1. CGe6Si [Cm, monoclinic]: PBEsol volume 19 Å³/atom
2. CuMo4Nb5 [P4/mmm, tetragonal], neutral Cu on the Mo site (Cu_Mo) (8-fold site), 40 atoms per supercell, pure elements as reference: PBEsol formation energy 0.9 eV